Q: What does r2SCAN+D3(BJ)-ATM give for Zn4SiGeO8 (F-43m)?
A: The conduction-band effective mass is 0.29 m₀.

Task: estimate the r²SCAN result for orthorhombic Li2GeSe2Te (Imm2) (under biaxial strain of +3% in the (001) plane).
Answer: strain energy 6.239 meV/atom and ⟨σ∥⟩ (tension positive) 1.261 GPa

Q: What does HSE06+D3 give for orthorhombic Al2S2BrI (Pmm2)?
A: The atomic volume is 24.8 Å³/atom.

Task: estimate the HSE06 result for monoclinic Pt4Pd3Au5 (Cm).
Answer: DOS within ~0.4 eV of EF 0.555 states/eV per atom